{"compound": "Ag2In3Ga9", "space_group": "Immm", "method": "DFT (r2SCAN)", "spectral reflectance R(λ) at 450 nm [%]": 83, "spectral reflectance R(λ) at 550 nm [%]": 83, "spectral reflectance R(λ) at 633 nm [%]": 83, "spectral reflectance R(λ) at 650 nm [%]": 83}
{"compound": "C14H9IN2", "space_group": "P-1", "method": "r2SCAN+rVV10", "single-crystal elastic constant C45 [GPa]": -2.0, "single-crystal elastic constant C46 [GPa]": -2.8, "single-crystal elastic constant C56 [GPa]": 1.4}
{"compound": "Tl9ScTe6", "space_group": "I4/m", "method": "r2SCAN+rVV10", "V/N [Å^3/atom]": 31.7}
{"compound": "Mg2Au3Al5", "space_group": "Cmc21", "method": "DFT (r2SCAN)", "V/N [Å^3/atom]": 17.9}